Task: estimate the SCAN result for Co(Fe) (next to 1 Fe and 7 Mn) in rhombohedral Mn₃Fe₄ (R3̄m, No. 166) (doped with 25% cobalt).
Answer: density of states N(E) averaged over approximately EF ± 0.4 eV 0.907 states/eV per atom, degree of spin polarisation around EF 39.66 %, total magnetization of the cell 13.36 Bohr magnetons and largest local magnetic moment (spin contribution) 2.397 Bohr magnetons

Task: estimate the r2SCAN result for ThPt2Si2 (P4/nmm).
Answer: density of states N(E) averaged over approximately EF ± 0.4 eV 0.349 states/eV per atom

Q: What does TPSS give for fluorite-type CoSi2 (Fm-3m)?
A: The density of states N(E) averaged over approximately EF ± 0.4 eV is 0.359 states/eV per atom.

Q: What does PBE+D3(BJ) give for Nb(Mo)⁰ (site 2 of 3) in trigonal NbMo₃S₇Se (P3m1, No. 156) (supercell size: 36 atoms) (remark: doubtful)?
A: The density of states N(E) averaged over approximately EF ± 0.4 eV is 0.282 states/eV per atom.